Calculated properties

When TaPdCu (space group P-6m2) (on the lattice of TaNiCu) is calculated with PBEsol, the mean density of states in a window of roughly ±0.2 eV centred on EF is 0.556 states/eV per atom, the average band velocity magnitude at EF is 5.451 10⁵ m/s, the intraband plasma frequency ωp (isotropic average) is 6.560 eV, the basal-plane Drude plasma energy ħω_p is 5.968 eV, the intraband plasma energy for polarisation parallel to the c axis is 7.607 eV and the ρ × λ (directional average) is 7.443 10⁻¹⁶ Ω m².

We ran PBEsol on rhombohedral Y2PdZnO6 (space group No. 148) and found that its electron effective mass m* is 2.58 mₑ.